Simulation summary

Formula & Symmetry & Functional & ΔH$_{f}$ [eV/atom] \\
\hline
Sc2Se3 & R-3m & r2SCAN+D3(BJ) & -1.9 \\
La$_{3}$PdAl$_{3}$Si$_{2}$ & P$\bar{6}$2m, no. 189 & HSE06 hybrid DFT & -0.8 \\